Hf2InN (R-3m) | DFT (PBEsol) (remark: doubtful) | average electron speed at the Fermi level: 4.520 10⁵ m/s
Ba2AuO2I (No. 166) | DFT (LDA) | K0: 51 GPa
Sr2CdH6 (P-3m1) | M06-SX | theoretical Eg: 2.44 eV
C4H12Br6O4Ta2 (No. 2), at 0.5 GPa | r²SCAN+D3(BJ) (remark: without LO-TO splitting) | highest Γ-point phonon frequency: 3178 1/cm
Mg5CrNi2O8 (No. 123) | hybrid DFT (HSE06) | ΔEf: -2.32 eV per atom
HfVSn2S8 (No. 156), FM state | r²SCAN+D3(BJ) | magnetization M: 0.08 Bohr magnetons per atom
cubic BaZrO3 (Pm-3m), -3% biaxial strain in the (110) plane | DFT (LDA) | direction-averaged optical dielectric constant: 4.938 | polarization-averaged long-wavelength refractive index: 2.222 [experiment: unstrained BaZrO3 (Pm-3m): electronic permittivity = 4]
TaTi5Pt2 (No. 115) | DFT (r2SCAN) | lowest optical-branch frequency at the BZ center (negative for an imaginary mode): 112.9 1/cm
NbS2 (P63/mmc), on the lattice of NbSe2 | r²SCAN-L | density of states within about 0.4 eV of the Fermi energy: 0.668 states/eV per atom
Hf3ZrC2 (No. 6), uniaxial [010] strain of -1% | DFT (PBEsol) | density of states within about 0.2 eV of the Fermi energy: 0.503 states/eV per atom | strain energy per atom: 1.435 meV/atom | longitudinal stress in uniaxial tension (+) or compression (−): -2.768 GPa
Ni6CuAu (P2/m) | PET-OMat-S (machine-learned potential) | ΔEf: 0.09 eV per atom
YAu2GaAl (No. 129) | DFT (LDA) (remark: doubtful: it includes the strain energy of another functional's geometry) | ΔEf: -0.74 eV per atom